First-principles data

Formula; Case; Method; Remark; Result
pristine TiN(100); "reaction MoCl5 → MoCl4* + Cl* at a full inhibitor layer of CF3C2H4SH (bound by CF3C2H4SH → C3H4SF3* + ½ H2; 5.6 per nm²), less one molecule per cell,, in-plane cell area 1.78 nm²"; optB88-vdW//r2SCAN+rVV10; not checked against measurements; "energy of the transition state with respect to the separated reactants 0.76 eV; ETS(inhibited) − ETS(uninhibited), each at its best site 5.82 eV"
amorphous HfO2 with 6.7 OH/nm² after O-H* + Ru(cymene)(chd) → O-Ru(cymene)(chd·H)*; reaction Ru(cymene)(chd·H)* + H2 → RuH(cymene)* + chd·H2, 1.19 nm² slab cell, gas phase at 10 Pa; transition-state theory on rev-vdW-DF2//r2SCAN+rVV10; "not checked against measurements; a lower path may exist; an unconfirmed saddle; one patch of a glass that a learned potential made; with estimated vibrations"; "Arrhenius activation energy for reaction from the adsorbed state (250 °C) 1.22 eV; common logarithm of the forward reaction rate coefficient (per second, from the adsorbed state) at 250 °C 0.8; log10 of the reaction probability per impingement at T = 250 °C -13.9"
amorphous SiO2 with 4.1 OH per nm²; "reaction C8H18O3P* + H2O → OctPO3H2 + OH* at a full inhibitor layer of octylphosphonic acid (bound by OctPO3H2 + OH* → PC8H18O3* + H2O; 4.1 per nm²), 1.45 nm² cell, gas at 10 Pa"; transition-state theory on optB88-vdW//r2SCAN+rVV10; "r2SCAN+rVV10 missed its lab check on layers' densities and losses; a higher saddle may lie on the way; no saddle was found; one patch of a glass that a learned potential made; the reference surface relaxed to a lower form; the slab has a lower form"; log10 of the reaction probability per impingement at T = 250 °C -7.2
bare W(110) slab; "reaction [C4H9S]* + Hf(NEtMe)4 → NEtMe* + [C4H9S]Hf(NEtMe)3 (Hf(NEtMe)4 = tetrakis(ethylmethylamido)hafnium) at a full inhibitor layer of butanethiol (bound by BuSH → C4H9S* + ½ H2; 6.1 per nm²), in-plane cell area 1.48 nm²"; rev-vdW-DF2//r2SCAN+rVV10; "not checked against measurements; an inhibitor lifts off the surface, over an unknown barrier; from a constrained structure, not a true saddle"; "energy of the transition state with respect to the separated reactants 9.25 eV; activation energy from the adsorbed state 9.76 eV"
bare Cu(100) slab; "reaction Hf(NMe2)4 → Hf(NMe2)3* + NMe2* (Hf(NMe2)4 = tetrakis(dimethylamido)hafnium) at a full inhibitor layer of butanethiol (bound by BuSH → C4H9S* + ½ H2; 5.9 per nm²), in-plane cell area 1.01 nm²"; optB88-vdW//r2SCAN+rVV10; "not checked against measurements; a surface atom is drawn up, over an unknown barrier; from a constrained structure, not a true saddle; its electronic state is in doubt"; "energy of the transition state with respect to the separated reactants 2.68 eV; activation energy from the adsorbed state 3.61 eV"
(0001) surface of ruthenium with all fcc hollow sites occupied by hydrogen atoms; tricarbonyl(trimethylenemethane)ruthenium adsorbed, in-plane cell area 1.01 nm²; transition-state theory on optB88-vdW//r2SCAN+rVV10; "not checked against measurements; another reaction may be faster"; "Arrhenius E_des for intact molecular desorption at 250 °C 0.46 eV; common logarithm of k_des in s⁻¹ for the molecularly adsorbed species leaving intact at 150 °C 11.3; common logarithm of k_des in s⁻¹ for the molecularly adsorbed species leaving intact at 250 °C 12.3; common logarithm of k_des in s⁻¹ for the molecularly adsorbed species leaving intact at 350 °C 13.0"